First-principles data

DFT (r2SCAN) run on orthorhombic PtIrRhV [Pmmm] finished: spin wave stiffness = 1530 meV Å², exchange stiffness = 6.3 pJ/m
r²SCAN + spin-orbit coupling run on orthorhombic Zn2Ni5 [Cccm] finished: magnetic anisotropy constant = 0.099 MJ/m³, magnetic anisotropy energy = 0.010 meV per magnetic atom, magnetic anisotropy field = 0.94 T, magnetic hardness parameter = 1.33, bound on the energy product = 14 kJ/m³